## NHN on Rh(211)
rev-vdW-DF2 results
shortest N-Rh distance (adsorbate N, surface Rh): 1.99 Å
internal N-N bond length of the adsorbate: 1.38 Å
nitrogen–hydrogen bond length in the adsorbate: 1.03 Å